Within r²SCAN+rVV10, a (100)-oriented surface of CaSnN2 [Pna21] is found to have a surface energy of 1.38 J/m2.

Within RPA, on RPBE's structures, a (001)-oriented surface of Ti3WC4 [I4/mmm] (sites: 1) is found to have an adsorption energy of OH in the RPA of -0.01 eV.

Cs2PtSb2 [Cmcm] was studied in r²SCAN+rVV10, where its volume equals 38.4 Å³/atom.

Ta7S12 [C2/m] was studied in r²SCAN+D4 (remark: the magnetic order is undecided), where its net moment equals 0.03 μB/atom.